Computed values

Within HSE06, monoclinic ZnHgSn2S4 (space group Cm, monoclinic) is found to have a calculated smallest direct gap of 1.178 eV.